At the PBE0-D3(BJ)//ωB97X-D3(BJ) level, the gas-phase ion-pair formation e⁻ + Nb(vinyl)F4 → Nb(vinyl)F3⁺ (rearranged) + F⁻ + e⁻ (remark: not checked against measurements) shows a thermodynamic threshold energy at 0 K of 9.37 eV.
At the B2GP-PLYP-D3(BJ)//ωB97X-D3(BJ) level, gaseous c-C4F7 (name: heptafluorocyclobutyl radical) shows an adiabatic IP of 10.17 eV and an EA_ad of 3.10 eV.
At the DD-PBE0 level, a-Ga-Zn-O (Ga:Zn = 2:1) containing an F_i defect (site where it relaxes to a fluoride ion in charge state -1, F coordinated to two Ga atoms at 2.05 and 2.05 Å, E$_F$ at the CBM, relative to ½F$_2$) (remark: a learned potential made the glass; not checked against measurements; one site in one model) shows a formation energy in charge state -1 of -4.06 eV.
According to r²SCAN+rVV10, a C atom (in C4H12N, which has no bond to the surface; bonded to 3 H and C; one of 3 alike) of reacted tBuNH2 (turned into C4H12N (with H from the slab, with no bond to the surface)) on amorphous SiO$_2$ bearing 4.1 OH groups per square nanometer (areal coverage of 0.69 per square nanometer) (remark: one small patch, and a learned potential made the glass; the surface is metastable, as it has a lower form; other products may be lower) has a d_C-H of 1.09 Å, a d_C-C of 1.52 Å and a perpendicular height above the outermost heavy atom of the adsorbate-free substrate of -0.1 Å.
At the r2SCAN meta-GGA level, an O atom (bonded to 1 Ga and 3 Zn; 3.53 Å from the defect) at interstitial H (charge -1; as a hydroxyl; nearest metals Zn at 2.5 Å, Ga at 2.6 Å, Zn at 2.6 Å, Zn at 2.6 Å and Zn at 2.6 Å) in amorphous Ga-Zn oxide (Ga:Zn = 1:1) (remark: not checked against measurements; a learned potential made the glass; it may ionize in a larger cell; metals trap two of the electrons, and in HSE06 such forms are almost never as stable as charge +1; includes a lasting rearrangement of the glass; without the cell's charged background, about 0.2 eV higher per unit of positive charge; with the core hole its sign may differ) shows an initial-state ΔBE(O 1s) vs. the O mean in the defect-free film of 0.44 eV and an initial-state oxygen 1s core-electron binding energy minus that of the same atom without the defect of -0.01 eV.
According to PBEsol + Boltzmann transport, Al-terminated CsCl-type NiAl(100) roughened by 0.5 monolayer of its own atoms on random lattice sites (configurational average (2 samples), supercell area A = 131 Å²) (remark: the same calculation in r2SCAN missed its lab check on pure metals) has a complement of the specularity parameter, 1 - p (0 for specular scattering) of 0.833 and a resistivity increase due to surface scattering times film thickness, per surface, for thick films of 9.55 μΩ cm nm.
At the DD-PBE0 + transition-state theory with r²SCAN prefactors level, hydrogen interstitial (H_i) in a-In-Ga-Zn-O with In:Ga:Zn = 5:1:6 (162-atom supercell, sample 5) (remark: a learned potential made the glass; the activation energy is too high, to judge by measurements) shows an activation energy of the defect's diffusivity at charge +1, 100 to 400 °C of 1.05 eV and a common logarithm of the pre-exponential diffusion constant D₀ in cm² s⁻¹, charge state +1, 100 to 400 °C of -1.5.
According to DFT (PBEsol), monoclinic (P21/c) ZrO2 with Mn on 3.12% of the cation sites and compensating vacancies on 1.56% of the O sites (stress-free, one quasi-random Zr31MnO63 cell) (remark: not checked against measurements) has a mean optical dielectric constant of 5.31.
At the r²SCAN + T-matrix and Boltzmann transport level, $\mathrm{Ta_{Si}}$ in 4H-SiC (P6$_3$mc) (4H, Si(k) site, q = +1, defect concentration 1×10²⁰ cm⁻³, T = 300 K, RTA, free-carrier scattering neglected) (remark: this method missed its lab check on dopants that give free carriers; the defect's scattering is probably a little low) shows a frequency below which phonons contribute 50% of κ$_L$ of 5.5 THz and a cutoff phonon mean free path for 50% accumulation of κ$_{lat}$ of 110 nm.
At the r²SCAN+rVV10 level, HNEt2 adsorbed on a free monolayer of MoS2 (coverage 0.72 per nm², intact) shows an adsorption-induced deformation energy of the surface of 0.00 eV, an adsorbate contribution to the deformation energy of 0.00 eV, an interaction energy of adsorbate and substrate frozen in their adsorbed geometries of -0.45 eV and a dispersion component of the adsorption energy from the nonlocal correlation functional of -0.32 eV.
At the detailed balance with unit sticking on r²SCAN+rVV10//rev-vdW-DF2 level, Al(CH3)Cl2 adsorbed on Al-terminated RuAl(100) (remark: the same calculation in rev-vdW-DF2 missed its lab check on binding energies) shows a log10 of the rate constant for desorption in s⁻¹ at 200 °C of -6.1, a log10 of the rate constant for desorption in s⁻¹ at 300 °C of -2.0 and a log10 of the rate constant for desorption in s⁻¹ at 400 °C of 0.9.
According to r²SCAN on r²SCAN+rVV10 geometries, a C atom (in C10H24MoN3; bonded to 3 H and N; one of 2 alike) of the adsorbed product of the step O-H* + Mo(NtBu)2(NMe2)2 → O-Mo(NtBu)2(NMe2)* + HNMe2 on α-Al$_2$O$_3$ (0001) (hydroxylated, bridging OH: 15.3 nm⁻²) (areal coverage of 0.73 per square nanometer) (remark: the product may have lower forms) has a ground-state q$_{Bader}$(C) of 0.31 e, an atoms-in-molecules (AIM) charge on C with the core vacancy present and its charge counted of -0.77 e and a change in adsorbate Bader electron population from the ground state to the core-hole state (overestimates electron transfer) of 0.13.
At the ωB97M-V/SMD//B3LYP-D4 with no outer waters level, the aqueous conversion of [NiF2(H2O)4] (octahedral, triplet) to [NiF2(H2O)3] (square pyramidal, triplet) (water gained or lost referenced to the liquid) (remark: not checked against measurements) shows a standard Gibbs energy difference (products − reactants) at 25 °C of 13.8 kJ/mol.
According to PBEsol ΔSCF on r²SCAN+rVV10 geometries, an O atom (bonded to 2 Si of the surface) of reacted N2O (split into N2 (with no bond to the surface) and O (on Si)) on OH/H-terminated Si(100)-(2×1) (one of each per dimer, all OH on the same side of the dimer row) (areal coverage of 0.85 per square nanometer) (remark: other products may be lower) has an O 1s core-level binding energy (CLBE, from the surface's pre-adsorption vacuum level, aligned to one measured peak) of 535.78 eV.
According to DD-r²SCAN, $\mathrm{C_{Si}}$-$\mathrm{Vac_{Si}}$ in zinc-blende SiGe (ordered compound, not a random alloy, M$_{tot}$(q = 0) = 0 μB, M$_{tot}$(q = -1) = 1 μB) (remark: the same atoms are lower as another defect; the spin is unsure; a lower electronic state was found; such values missed their lab check) has a classical (Franck-Condon) emission energy for radiative electron capture at charge 0 of 0.58 eV, a vertical absorption energy for exciting an electron from the defect at charge -1 to the conduction band of 0.93 eV, a vertical emission energy for radiative capture of a hole by the defect in charge state -1 of 0.16 eV and an E$_{abs}$ for hole photoemission to the valence band from q = 0 (vertical) of 0.52 eV.
According to HSE06 on r²SCAN+rVV10 geometries, wurtzite GaN with Sc on 20.8% of the cation sites (stress-free, one quasi-random Ga38Sc10N48 cell, uniform polarization reversal through the layered hexagonal structure) has a computed band gap (at the transition state) of 2.8 eV.
According to DFT (PBEsol), wurtzite GaN with Gd on 8.33% of the cation sites ((0001) film at -3% biaxial strain, one quasi-random Ga44Gd4N48 cell) (remark: not checked against measurements) has a piezoelectric coupling coefficient k$_t$^2 of 0.6 %.
At the r²SCAN+rVV10 level, an unsupported 5-cation-layer HfO$_2$ (111) slab cleaved from the monoclinic P21/c phase (4 O_ads (peroxide)/49 Å² on each face) (remark: not checked against measurements; the k-mesh can miss a band edge) shows a depth of the bulk conduction band minimum below the mean vacuum level of the two faces of 3.91 eV.
According to HSE06 ΔSCF, an Al atom (bonded to 5 O at 1.79 to 2.07 Å; 2.0 Å from the defect's centre; 1.8 Å into the amorphous Al2O3 from the interface) at an O vacancy with added 2 H (charge +4; 0.1 Å into the amorphous InGaZn4O7 from the interface) in a stack of amorphous Al2O3 on amorphous InGaZn4O7 (remark: atoms' shifts narrowly missed their lab check; one small model of the interface; includes a wider rearrangement of the stack; the passivant doesn't stay bonded at the defect; the frozen core made Al's shifts 12% off in test molecules) has an Al 2p core-level shift (CLS) referenced to the same atom in the defect-free cell of 2.01 eV.
According to PBE0-D3(BJ)//ωB97X-D3(BJ), the gas-phase dissociative electron attachment e⁻ + AlMe3(CO) → AlMe2(CO)⁻ + CH3 (remark: not checked against measurements) has a thermodynamic threshold energy at 0 K of 2.20 eV.
According to optB88-vdW//rev-vdW-DF2, TaCl$_2$ adspecies on the Si termination of TaSi$_2$(10$\bar{1}$2) (remark: the same calculation in rev-vdW-DF2 missed its lab check) has an E$_{form}$ (ref. Ta(s), HCl(g), H$_2$(g)) of -2.99 eV.
At the r²SCAN+rVV10 level, B1-phase GaN with Dy occupying 16.7% of cation sites (zero pressure, one Ga$_{40}$Dy$_8$N$_{48}$ SQS) (remark: this method missed its lab check) shows an energy relative to the wurtzite phase of 630.7 meV per formula unit.
At the r2SCAN meta-GGA level, w-ZnO:Cd with Cd at 50% of cation sites (zero pressure, one Zn$_{24}$Cd$_{24}$O$_{48}$ SQS) (remark: not checked against measurements; the gap is narrow, which makes responses unsure) shows a piezoelectric coupling coefficient k$_t$^2 of 13.3 %.
According to HSE06 on r²SCAN geometries, an O atom (bonded to 3 Ga; 3.54 Å from the defect) at an O vacancy (charge 0; the missing O was bonded to 2 Ga and 2 Zn; nearest metals Ga at 1.5 Å, Ga at 1.7 Å, Zn at 2.5 Å, Zn at 2.6 Å and Ga at 3.3 Å) in a-GaZnO (Ga:Zn = 5:1) (remark: such values missed their lab check; a learned potential made the glass) has a ¹⁷O C_Q of 5.28 MHz.